Calculated properties

compound & system & theory & remark & result \\
\hline
α-cristobalite SiO2(101) with 4.9 Q³ silanols/nm² & C atom (in C10H10LaO3; bonded to H and 2 C; C-C 1.38 to 1.49 Å) of the adsorbed product of the step O-La(C5H5)2* + O3 → O-La(C5H5)(C5H5O3)* (earlier: LaCp3 binds at O-H and loses Cp as CpH), coverage 0.61 per nm² & PBEsol ΔSCF on r²SCAN+rVV10 geometries & its lab check passed, but had no case like this; the product may have lower forms; less sure, as electrons probably drifted into a level that the hole pulls down & core-level C 1s binding energy (from the vacuum level of the adsorbate-free surface, calibrated to one measured line) 288.73 eV \\
pristine (-111) facet of m-HfO2 & C atom (in C4H12NSi; bonded to 2 H, N and C; one of 2 alike) of the adsorbed product of the step SiH2(NEt2)2 → SiH2(NEt2)* + NEt2*, coverage 0.76 per nm² & PBEsol ΔSCF on r²SCAN+rVV10 geometries & its lab check passed, but had no case like this; the product may have lower forms & core-level C 1s binding energy (from the vacuum level of the adsorbate-free surface, calibrated to one measured line) 291.21 eV \\
hydroxylated α-Al2O3 (0001) facet with bridge-bonded OH at a surface concentration of 15.3/nm² & C atom (bonded to 3 H and N; one of 3 alike) of intact adsorbed AlH3(NMe3), coverage 0.73 per nm² & r²SCAN ΔSCF on r²SCAN+rVV10 geometries & its lab check passed, but had no case like this & core-level C 1s binding energy (from the vacuum level of the adsorbate-free surface, calibrated to one measured line) 290.88 eV \\
clean β-Si3N4(10-10) slab & C atom (in C6H6N; bonded to H and 2 C, and to Si of the surface) of reacted aniline (split into C6H6N (on Si) and H (on N)), coverage 0.76 per nm² & r²SCAN ΔSCF on r²SCAN+rVV10 geometries & its lab check passed, but had no case like this; other products may be lower; less sure, as electrons probably drifted into a level that the hole pulls down & core-level C 1s binding energy (from the vacuum level of the adsorbate-free surface, calibrated to one measured line) 291.46 eV \\
ruthenium (0001) bearing a complete H adlayer in the fcc positions & C atom (in a molecule with no bond to the surface; bonded to 3 H and C; one of 3 alike) of intact adsorbed AlEt3, coverage 0.99 per nm² & r²SCAN ΔSCF on r²SCAN+rVV10 geometries & its lab check passed, but had no case like this & core-level C 1s binding energy (from the Fermi level, calibrated to one measured line) 283.77 eV \\
hydroxylated (111)-oriented MgO slab with 13.1 bridged OH groups per nm² & C atom (in C5H5MgO3; bonded to H, 2 C and Mg) of the adsorbed product of the step O-Mg(C5H5)* + O3 → O-Mg(C5H5O3)* (earlier: MgCp2 binds at O-H and loses Cp as CpH), coverage 1.09 per nm² & PBEsol ΔSCF on r²SCAN+rVV10 geometries & its lab check passed, but had no case like this; the product may have lower forms & core-level C 1s binding energy (from the vacuum level of the adsorbate-free surface, calibrated to one measured line) 286.78 eV \\
pristine (-111) facet of m-ZrO2 & C atom (in CH3O; bonded to 3 H and O) of reacted SiMe3(OMe) (split into C3H9Si (on O) and CH3O (on Zr)), coverage 0.75 per nm² & HSE06 ΔSCF on r²SCAN+rVV10 geometries & its lab check passed, but had no case like this; other products may be lower & core-level C 1s binding energy (from the vacuum level of the adsorbate-free surface, calibrated to one measured line) 291.11 eV \\
bare Cu(100) surface & C atom (in C2H6Al; bonded to 3 H and Al, and to Cu of the surface) of the adsorbed product of the step AlMe3 → AlMe2* + Me*, coverage 0.99 per nm² & RPBE ΔSCF on r²SCAN+rVV10 geometries & its lab check passed, but had no case like this; the product may have lower forms & core-level C 1s binding energy (from the Fermi level, calibrated to one measured line) 283.42 eV \\
bare Cu2O(111) surface & C atom (bonded to 3 H and Si; one of 3 alike) of intact adsorbed SiMe3(NMe2), coverage 0.81 per nm² & r²SCAN ΔSCF on r²SCAN+rVV10 geometries & its lab check passed, but had no case like this; another termination may be more stable; the surface is metastable, as it has a lower form & core-level C 1s binding energy (from the vacuum level of the adsorbate-free surface, calibrated to one measured line) 289.47 eV \\
bare Mo(110) surface & C atom (bonded to 3 H and C; one of 6 alike) of intact adsorbed Mo(NtBu)2(NMe2)2, coverage 0.65 per nm² & PBEsol ΔSCF on r²SCAN+rVV10 geometries & its lab check passed, but had no case like this; at best metastable, as a reacted form is lower & core-level C 1s binding energy (from the Fermi level, calibrated to one measured line) 284.64 eV \\
bare Ir(111) surface & C atom (bonded to 3 H and C; one of 6 alike) of intact adsorbed W(NtBu)2(NMe2)2, coverage 0.63 per nm² & RPBE ΔSCF on r²SCAN+rVV10 geometries & its lab check passed, but had no case like this; a charge-transfer final state, so the main line may lie higher & core-level C 1s binding energy (from the Fermi level, calibrated to one measured line) 284.92 eV \\
bare anatase-phase TiO2 (101) substrate & C atom (bonded to 2 H and 2 C) of intact adsorbed EtCOOH, coverage 0.86 per nm² & HSE06 ΔSCF on r²SCAN+rVV10 geometries & - & core-level C 1s binding energy (from the vacuum level of the adsorbate-free surface, calibrated to one measured line) 291.22 eV \\
bare C54-TiSi2(001) & C atom (bonded to 3 H and C, and to Ti of the surface) of intact adsorbed SiH3(NiPr2), coverage 0.64 per nm² & r²SCAN ΔSCF on r²SCAN+rVV10 geometries & its lab check passed, but had no case like this; the thin slab distorts; the surface is metastable, as it has a lower form; a bond of the surface opens & core-level C 1s binding energy (from the Fermi level, calibrated to one measured line) 285.07 eV \\
bare W(110) surface & C atom (in C8H21N2Si; bonded to 3 H and C, and to W of the surface) of reacted SiH2(NEt2)2 (split into C8H21N2Si (on W) and H (on W)), coverage 0.67 per nm² & RPBE ΔSCF on r²SCAN+rVV10 geometries & its lab check passed, but had no case like this; other products may be lower & core-level C 1s binding energy (from the Fermi level, calibrated to one measured line) 285.12 eV \\
bare cubic TaN(100), distorted & C atom (in CH3O; bonded to 3 H and O) of reacted SiMe3(OMe) (split into C3H9Si (on N) and CH3O (on Ta)), coverage 0.65 per nm² & RPBE ΔSCF on r²SCAN+rVV10 geometries & its lab check passed, but had no case like this; the thin slab distorts; the surface is metastable, as it has a lower form; the slab is probably too thin, so it may be 0.4 eV off; other products may be lower & core-level C 1s binding energy (from the Fermi level, calibrated to one measured line) 286.66 eV \\
hydroxylated wurtzite ZnO(10-10) with 3.0 terminal OH, 3.0 bridging OH and 3.0 H2O per nm² & C atom (in C8H24N4Ta; bonded to 3 H and N; one of 8 alike) of the adsorbed product of the step O-H* + Ta(NMe2)5 → O-Ta(NMe2)4* + HNMe2, coverage 0.75 per nm² & HSE06 ΔSCF on r²SCAN+rVV10 geometries & its lab check passed, but had no case like this; the product may have lower forms & core-level C 1s binding energy (from the vacuum level of the adsorbate-free surface, calibrated to one measured line) 289.91 eV \\
bare Pnma-NiSi(010) (shortest cell edge along b) & C atom (bonded to 2 H, N and C; one of 4 alike) of intact adsorbed Zr(NEtMe)4, coverage 0.44 per nm² & r²SCAN ΔSCF on r²SCAN+rVV10 geometries & its lab check passed, but had no case like this; the thin slab distorts; the surface is metastable, as it has a lower form; partly dissociated, with a bond stretched by over 18%; a charge-transfer final state, so the main line may lie higher & core-level C 1s binding energy (from the Fermi level, calibrated to one measured line) 286.08 eV \\
Si0.5Ge0.5(100) with OH and H coadsorbed at the Si and Ge sites, respectively, of every dimer, on alternate sides of the row & C atom (in C2H5Zn; bonded to 2 H, C and Zn) of reacted ZnEt2 (split into C2H5Zn (on Ge and O) and C2H5 (on Si)), coverage 0.82 per nm² & PBEsol ΔSCF on r²SCAN+rVV10 geometries & its lab check passed, but had no case like this; one random arrangement of the alloy; other products may be lower & core-level C 1s binding energy (from the vacuum level of the adsorbate-free surface, calibrated to one measured line) 288.42 eV \\
bare Pt(111) & C atom (in CO; bonded to O, and to Pt of the surface) of reacted Mo(CO)6 (split into C5MoO5 (on Pt) and CO (on Pt)), coverage 0.94 per nm² & PBEsol ΔSCF on r²SCAN+rVV10 geometries & its lab check passed, but had no case like this; other products may be lower & core-level C 1s binding energy (from the Fermi level, calibrated to one measured line) 286.63 eV \\
Ge(100)-(2×1):H,SH with one of each on every dimer and all SH along the same edge of the row & C atom (in C2H5Zn; bonded to 3 H and C) of the adsorbed product of the step S-H* + ZnEt2 → S-ZnEt* + C2H6, coverage 0.78 per nm² & r²SCAN ΔSCF on r²SCAN+rVV10 geometries & its lab check passed, but had no case like this; the product may have lower forms & core-level C 1s binding energy (from the vacuum level of the adsorbate-free surface, calibrated to one measured line) 289.35 eV \\